Formula; Theory; Remark; Nearest-neighbor Al distance at the saddle point of the minimum-barrier hop [Å]; Adatom z coordinate at the saddle point of the easiest hop, with the clean surface's topmost atom at z = 0 [Å]; Bader charge at the saddle point of the lowest-barrier hop [e]; Adatom local spin magnetic moment, magnitude, by Hirshfeld analysis at the saddle of the minimum-barrier hop [μB]
single W adatom on the Al_0.75Mn_0.25 top layer of Al(111); DFT (PBEsol); the added element's arrangement is assumed; 2.44; 1.75; -1.75; 1.26